{"compound": "trigonal TaSn2SSe5", "space_group": "P3m1", "system": "neutral sulfur antisite on the selenium site (site 5 of 5), supercell of 36 atoms", "method": "r²SCAN+D3(BJ)", "average outward relaxation of the first-neighbor shell around the defect [Å]": -0.059, "maximum change in position of a host atom [Å]": 0.064}
{"compound": "monoclinic zirconium titanium nickel silicide Zr2Ti5NiSi8", "space_group": "Pm", "system": "neutral titanium antisite on the silicon site (site 8 of 8), supercell of 32 atoms", "method": "r2SCAN meta-GGA", "average outward relaxation of the first-neighbor shell around the defect [Å]": 0.055, "maximum change in position of a host atom [Å]": 0.179}
{"compound": "rhombohedral titanium tantalum niobium carbide TiTaNb2C3", "space_group": "R3m", "system": "neutral titanium vacancy, supercell of 28 atoms", "method": "r2SCAN meta-GGA", "average outward relaxation of the first-neighbor shell around the defect [Å]": 0.071, "maximum change in position of a host atom [Å]": 0.105}
{"compound": "tetragonal ScZnGa5 intermetallic", "space_group": "P4/mmm", "system": "neutral gallium antisite on the zinc site, supercell of 28 atoms", "method": "r2SCAN meta-GGA", "average outward relaxation of the first-neighbor shell around the defect [Å]": 0.026, "maximum change in position of a host atom [Å]": 0.026}